First-principles data

amorphous multicomponent oxide with In, Ga and Zn cations in a mole ratio of 1:1:4, O atom (bonded to 2 In and 2 Zn; 2.73 Å from the defect) at an O vacancy holding one H (charge -1; as H on metal; the missing O was bonded to 1 In, 1 Ga and 1 Zn; nearest metals Ga at 2.0 Å, In at 2.1 Å, Zn at 2.4 Å, In at 3.2 Å and Zn at 3.5 Å) by DFT (r2SCAN) (remark: not checked against measurements; a learned potential made the glass; it may ionize in a larger cell; metals trap two of the electrons, and in HSE06 such forms are almost never as stable as charge +1; without the cell's charged background, about 0.2 eV higher per unit of positive charge; with the core hole its sign may differ) → ΔEB(O 1s, initial state) with respect to the pristine-film O average 0.22 eV, initial-state contribution to the O 1s binding energy shift, referenced to the same atom with no defect present 0.10 eV